DFT results

GaAl3As2Sb2 in R3m was studied in revTPSS, where its computed energy gap between occupied and unoccupied states equals 0.000 eV.

Within mBEEF, tetragonal Pd1 Rh2 Sn1 in I4/mmm, tetragonal (remark: doubtful: it includes the strain energy of another functional's geometry) is found to have a formation energy per atom of -0.33 eV atom⁻¹.

Within HSEsol, a (110) film of Ti4AgZn (about 8 Å thick, with Cu for the outermost Ag) is found to have a computed bandgap of 0.00 eV.

trigonal Ag4 Cu1 In3 in P3m1, trigonal was studied in HISS, where its DOS within ~0.4 eV of EF equals 0.238 states/eV per atom.